Simulation summary

[r²SCAN ΔSCF on r²SCAN+rVV10 geometries] clean Cu2O(111) surface, surface Cu atom (bonded to O, and to O of the adsorbate; 0.6 Å below the adsorbate-free surface's top heavy atom) beside intact adsorbed acetylacetone (enol), θ = 0.81 nm⁻² (remark: its lab check passed, but had no case like this; another termination may be more stable; the surface is metastable, as it has a lower form; includes a rearrangement of the slab; less sure for a transition metal in a compound): Cu 2p3/2 chemical shift referenced to the substrate's own Cu 2p3/2 line = 0.28 eV, initial-state part of BE(Cu 2p3/2) − BE(substrate Cu 2p3/2) = -0.02 eV, ΔBE_final(Cu 2p3/2) vs. substrate peak = 0.30 eV